First-principles data

We ran ωB97M-V/SMD//B3LYP-D4 on transition state 1 of Si-N bond cleavage in Si(NH2)(OH)2-N(SiH3)2, modelling silicon nitride, by HF with H3PO4 in water (3 further explicit waters, etchant at 1 mol/L, its parts already together, associative path; at this point: Si-F forms and H transfer) and found that its Wiberg index of the scissile Si–N bond to the leaving group is 0.77, its IAO atomic charge at the Si centre is 1.85 e, its charge of the departing N atom in the intrinsic atomic orbital basis is -1.34 e and its WBI(Si–F, forming) is 0.13.

We ran ωB97M-V/SMD//B3LYP-D4 on the first transition state in the aqueous cleavage of the Si-N bond of Si(OSiH3)(NH2)2-NHSiH3 (a cluster model of silicon oxynitride) by HF with H3PO4 (3 further explicit waters, etchant at 1 mol/L, its parts already together, associative path; at this point: Si-F forms) and found that its Wiberg index of the scissile Si–N bond to the leaving group is 0.81, its IAO atomic charge at the Si centre is 1.81 e, its charge of the departing N atom in the intrinsic atomic orbital basis is -1.19 e and its WBI(Si–F, forming) is 0.13.

We ran ωB97M-V/SMD//B3LYP-D4 on the second transition state in the aqueous cleavage of the Si-N bond of Si(NH2)2(OH)-NHSiH3 (a cluster model of silicon nitride) by OH⁻ (4 further explicit waters, etchant at 1 mol/L, associative path; at this point: H transfer) and found that its Wiberg index of the scissile Si–N bond to the leaving group is 0.74, its IAO atomic charge at the Si centre is 1.75 e and its charge of the departing N atom in the intrinsic atomic orbital basis is -1.18 e.

When the third intermediate in the aqueous cleavage of the Si-N bond of Si(OH)F2-NHSiH3 (a cluster model of silicon nitride) by HF2⁻ with NH4⁺ (3 further explicit waters, etchant at 1 mol/L, its parts already together, associative path; at this point: adduct) is calculated with ωB97M-V/SMD//B3LYP-D4, the Wiberg index of the scissile Si–N bond to the leaving group is 0.44, the IAO atomic charge at the Si centre is 1.93 e and the charge of the departing N atom in the intrinsic atomic orbital basis is -0.93 e.

When the first intermediate in the aqueous cleavage of the Si-N bond of Si(CH3)(NH2)2-NHSiH3 (a cluster model of SiCN) by HO2⁻ (keeping its O-O bond) (3 further explicit waters, etchant at 1 mol/L, associative path; at this point: adduct) is calculated with ωB97M-V/SMD//B3LYP-D4, the Wiberg index of the scissile Si–N bond to the leaving group is 0.73, the IAO atomic charge at the Si centre is 1.63 e, the charge of the departing N atom in the intrinsic atomic orbital basis is -1.17 e and the Wiberg bond index of the newly formed Si–O bond is 0.34.

We ran ωB97M-V/SMD//B3LYP-D4 on TS3 (Si–N bond cleavage, Si nitride model cluster Si(OH)3-NHSiH3, aqueous OH⁻ etchant) (2 further explicit waters, etchant at 1 mol/L, associative path; at this point: Si-N breaks and H transfer) and found that its Wiberg index of the scissile Si–N bond to the leaving group is 0.29, its IAO atomic charge at the Si centre is 1.83 e and its charge of the departing N atom in the intrinsic atomic orbital basis is -0.95 e.

We ran ωB97M-V/SMD//B3LYP-D4 on the second intermediate in the aqueous cleavage of the Si-N bond of Si(NH2)3-NH2 (a cluster model of silicon nitride) by OH⁻ (6 further explicit waters, etchant at 1 mol/L, associative path; at this point: adduct) and found that its Wiberg index of the scissile Si–N bond to the leaving group is 0.62, its IAO atomic charge at the Si centre is 1.71 e, its charge of the departing N atom in the intrinsic atomic orbital basis is -0.98 e and its Wiberg bond index of the newly formed Si–O bond is 0.70.

When the second transition state of water-phase Si-N scission in the silicon nitride model Si(NHSiH3)(OH)2-NHSiH3 by a HF2⁻/NH4⁺ etchant (3 further explicit waters, etchant at 1 mol/L, its parts already together, associative path; at this point: H transfer) is calculated with ωB97M-V/SMD//B3LYP-D4, the Wiberg index of the scissile Si–N bond to the leaving group is 0.60, the IAO atomic charge at the Si centre is 1.82 e and the charge of the departing N atom in the intrinsic atomic orbital basis is -1.08 e.

When the second intermediate in the aqueous cleavage of the Si-N bond of Si(CH3)2(NH2)-NHSiH3 (a cluster model of SiCN) by HF with H3PO4 (3 further explicit waters, etchant at 1 mol/L, its parts already together, associative path; at this point: adduct) is calculated with ωB97M-V/SMD//B3LYP-D4, the Wiberg index of the scissile Si–N bond to the leaving group is 0.44, the IAO atomic charge at the Si centre is 1.64 e, the charge of the departing N atom in the intrinsic atomic orbital basis is -0.94 e and the Wiberg bond index of the newly formed Si–F bond is 0.56.